We ran GLLB-SC on orthorhombic HfF2Br2 (Cmmm) (remark: doubtful) and found that its reciprocal of the direction-averaged inverse hole effective mass is 1.483 m_e. We ran PBE+U on tetragonal V3YSr2O8 (P4/mmm) and found that its unit-cell parameter a is 3.932 angstrom and its unit-cell parameter c is 11.93 angstrom. When trigonal MoWSe2Te2 (P3m1) (-0.75% uniaxial strain along [11-20]) is calculated with rev-vdW-DF2, the unit-cell parameter a is 3.415 angstrom, the unit-cell parameter c is 13.61 angstrom, the mass density is 8.407 g/cc, the mean distance to the closest neighbouring atom is 2.610 angstrom, the smallest first-neighbour distance of tungsten is 2.558 angstrom and the longest center-to-vertex distance in the W coordination polyhedron is 2.728 angstrom. We ran MACE-MPA-0 (machine-learned potential) on monoclinic HfSi2N4 (P21/m) and found that its ΔHf is -1.2 eV per atom.